Computed values

Crystal & Space group & Theory & Arithmetic mean of the Voigt and Reuss shear moduli [GPa] & Hill-averaged Young's modulus [GPa] & Maximum phonon frequency at Γ (simulation cell) [cm⁻¹] & Energy of mixing ΔE$_{mix}$ (reference states: MgZrIrAl and MgHfIrAl, both in space group F-43m) [meV atom⁻¹] & Poisson's ratio ν$_{H}$ in the Hill approximation & Longitudinal sound velocity v$_{l}$ (polycrystalline) [km s⁻¹] \\
\hline
Mg$_{3}$HfZr$_{2}$Ir$_{3}$Al$_{3}$ & No. 44 & PBEsol & 65.32 & 171.3 & 366.9 & -0.187 & 0.311 & 5.070 \\